Sn2Re2Se5Te3 (No. 156), 2 GPa; MS-PBEl (remark: doubtful: the average over energy may be far from the value at the Fermi level itself, and can even change the other way); mean density of states in a window of roughly ±0.4 eV centred on EF 0.545 states/eV per atom
Mg2Mo4NiRh5 (No. 139), (001) plane strained biaxially by -2%; DFT-PBEsol; mean density of states in a window of roughly ±0.4 eV centred on EF 0.665 states/eV per atom; average in-plane stress (tensile positive) -8.014 GPa
Au2GeSe3 (No. 157); TASK; mean density of states in a window of roughly ±0.4 eV centred on EF 0.452 states/eV per atom
Mg2Fe10As3P (No. 5); DFT-PBEsol; mean density of states in a window of roughly ±0.4 eV centred on EF 0.978 states/eV per atom; spin polarization around the Fermi energy -41.32 %; largest single-site spin moment (m_max) 2.348 μB
Fe5Co6Ga (No. 65), [001], [010] shear strain component = +0.75%; DFT-HSE06; mean density of states in a window of roughly ±0.4 eV centred on EF 0.135 states/eV per atom; spin polarization around the Fermi energy 80.05 %; largest single-site spin moment (m_max) 3.246 μB
Co3Pt4Cu5 (No. 156), -0.75% uniaxial strain parallel to [11-20]; DFT-PBEsol; mean density of states in a window of roughly ±0.4 eV centred on EF 0.747 states/eV per atom; spin polarization around the Fermi energy -32.97 %; largest single-site spin moment (m_max) 1.834 μB; strain-induced change in total energy 0.662 meV/atom; tension-positive uniaxial stress -2.300 GPa
Hf3CdC2 (No. 194), (11-20) plane strained biaxially by +2.4%; DFT-r2SCAN; mean density of states in a window of roughly ±0.4 eV centred on EF 0.336 states/eV per atom; average in-plane stress (tensile positive) 6.932 GPa
Nb7Co6 mu phase; BEEF-vdW; mean density of states in a window of roughly ±0.4 eV centred on EF 1.101 states/eV per atom
Pb4Si3 (No. 160); DFT (LDA); mean density of states in a window of roughly ±0.4 eV centred on EF 0.308 states/eV per atom
Nb2V2Pt (No. 10); revTPSS; mean density of states in a window of roughly ±0.4 eV centred on EF 1.153 states/eV per atom
V2Pt2Se5Te3 (P3m1), spins alternating (0001) planes; DFT (LDA); mean density of states in a window of roughly ±0.4 eV centred on EF 0.576 states/eV per atom; largest single-site spin moment (m_max) 1.343 μB
RuRh2In3 (No. 139), I4/mmm configuration, 56% heteroatomic pairs; DFT-PBEsol (remark: doubtful: the average over energy may be far from the value at the Fermi level itself, and can even change the other way); mean density of states in a window of roughly ±0.4 eV centred on EF 0.346 states/eV per atom
BaTa4C6 (No. 123); r²SCAN+rVV10; mean density of states in a window of roughly ±0.4 eV centred on EF 0.489 states/eV per atom
Hf3Ti2Se9Te (No. 156), -3% uniaxial strain parallel to [11-20]; HSE06+D3(BJ) (remark: doubtful: the average over energy may be far from the value at the Fermi level itself, and can even change the other way); mean density of states in a window of roughly ±0.4 eV centred on EF 0.143 states/eV per atom
YWO4 (No. 88); optB88-vdW; mean density of states in a window of roughly ±0.4 eV centred on EF 0.553 states/eV per atom
Y8GaSb3Te4 (R-3m); DFT-r2SCAN; mean density of states in a window of roughly ±0.4 eV centred on EF 0.294 states/eV per atom
GeTeSe (No. 164); rev-vdW-DF2; mean density of states in a window of roughly ±0.4 eV centred on EF 0.581 states/eV per atom
ordered In2.5Ga0.5Te4 (No. 82), 1.5 GPa; DFT-r2SCAN; mean density of states in a window of roughly ±0.4 eV centred on EF 0.257 states/eV per atom
NiPdZn10 (No. 44), +2.25% uniaxial strain parallel to [010]; DFT (LDA); mean density of states in a window of roughly ±0.4 eV centred on EF 0.287 states/eV per atom
Ag3Rh3Ir6Al4 (No. 8), 4 GPa; DFT-r2SCAN; mean density of states in a window of roughly ±0.4 eV centred on EF 0.794 states/eV per atom
La2Cu2O5 (No. 55), (001) plane strained biaxially by -2.4%; DFT-PBEsol; mean density of states in a window of roughly ±0.4 eV centred on EF 0.240 states/eV per atom; average in-plane stress (tensile positive) -6.903 GPa
FeGaIn (No. 47), ferromagnetic (010) planes stacked antiferromagnetically; DFT-r2SCAN; mean density of states in a window of roughly ±0.4 eV centred on EF 0.428 states/eV per atom; largest single-site spin moment (m_max) 2.088 μB
Rh4NiPtAl6 (No. 12); SOGGA11; mean density of states in a window of roughly ±0.4 eV centred on EF 0.340 states/eV per atom
SnNb3Se6Te2 (P3m1), at 4.5 GPa; DFT-HSE06; mean density of states in a window of roughly ±0.4 eV centred on EF 0.445 states/eV per atom
Y3Sc2SiTe5 (No. 12), (010) plane strained biaxially by +0.8%; DFT-r2SCAN; mean density of states in a window of roughly ±0.4 eV centred on EF 0.311 states/eV per atom; strain-induced change in total energy 1.609 meV/atom; average in-plane stress (tensile positive) 1.036 GPa
BaPtGe (No. 198), -3% biaxial strain in (001), no Poisson relaxation; DFT-r2SCAN; mean density of states in a window of roughly ±0.4 eV centred on EF 0.266 states/eV per atom; strain-induced change in total energy 26.64 meV/atom; average in-plane stress (tensile positive) -5.644 GPa
Ca2V3O8 (No. 12), (001) plane strained biaxially by +0.75%; DFT (LDA); mean density of states in a window of roughly ±0.4 eV centred on EF 0.428 states/eV per atom; spin polarization around the Fermi energy 95.13 %; largest single-site spin moment (m_max) 1.087 μB
Ta8Co2AlGa (P422), -3% biaxial strain in the (001) plane, other dimensions held; HISS; mean density of states in a window of roughly ±0.4 eV centred on EF 0.507 states/eV per atom; strain-induced change in total energy 52.91 meV/atom; average in-plane stress (tensile positive) -18.64 GPa
Sc6Zn4CdSi (Cmmm); vdW-DF-cx; mean density of states in a window of roughly ±0.4 eV centred on EF 0.736 states/eV per atom
YLu2Sc3Pd6 (No. 71), +0.5% uniaxial strain parallel to [001]; BEEF-vdW; mean density of states in a window of roughly ±0.4 eV centred on EF 0.698 states/eV per atom
TaSe5 (Cmcm); DFT-r2SCAN; mean density of states in a window of roughly ±0.4 eV centred on EF 0.333 states/eV per atom
TaWMo2Co12 (P-6m2), +1% biaxial strain in the (0001) plane; DFT-PBEsol; mean density of states in a window of roughly ±0.4 eV centred on EF 0.908 states/eV per atom; spin polarization around the Fermi energy -4.65 %; largest single-site spin moment (m_max) 0.270 μB; strain-induced change in total energy 3.815 meV/atom; average in-plane stress (tensile positive) 5.646 GPa